{"formula": "amorphous multicomponent oxide with In, Ga and Zn cations in a mole ratio of 1:2:1", "case": "Ga atom (bonded to 5 O; 2.75 Å from the defect) at an O vacancy (charge +2; the missing O was bonded to 1 Ga and 3 Zn; nearest metals Zn at 2.2 Å, Zn at 2.4 Å, Ga at 2.7 Å, Zn at 2.9 Å and In at 3.5 Å)", "xc": "LAK on r²SCAN geometries", "remark": "such values missed their lab check; a learned potential made the glass; the sign means little, as η is near 1", "⁷¹Ga quadrupolar coupling constant C_Q [MHz]": 16.4}
{"formula": "amorphous InGaZnO4 of low density (4.75 g/cm³)", "case": "Ga atom (bonded to 4 O; 2.42 Å from the defect) at interstitial H (charge +1; as a hydroxyl; nearest metals Ga at 2.4 Å, Zn at 2.5 Å, Zn at 2.7 Å, Zn at 2.7 Å and Zn at 3.2 Å)", "xc": "HSE06 on r²SCAN geometries", "remark": "such values missed their lab check; a learned potential made the glass; the sign means little, as η is near 1", "⁷¹Ga quadrupolar coupling constant C_Q [MHz]": -18.8}
{"formula": "a-Ga2O3", "case": "Ga atom (bonded to 5 O; 2.96 Å from the defect) at an O vacancy (charge +2; the missing O was bonded to 3 Ga; nearest metals Ga at 2.4 Å, Ga at 2.4 Å, Ga at 3.0 Å, Ga at 3.2 Å and Ga at 3.5 Å)", "xc": "HSE06 on r²SCAN geometries", "remark": "such values missed their lab check; a learned potential made the glass; includes a lasting rearrangement of the glass", "⁷¹Ga quadrupolar coupling constant C_Q [MHz]": 38.8}
{"formula": "amorphous multicomponent oxide with In, Ga and Zn cations in a mole ratio of 2:1:2", "case": "Ga atom (bonded to 4 O; 2.33 Å from the defect) at interstitial H (charge +1; as a hydroxyl; nearest metals Ga at 2.3 Å, Ga at 2.3 Å, Zn at 2.7 Å, In at 2.8 Å and Zn at 3.0 Å)", "xc": "HSE06 on r²SCAN geometries", "remark": "such values missed their lab check; a learned potential made the glass", "⁷¹Ga quadrupolar coupling constant C_Q [MHz]": -13.5}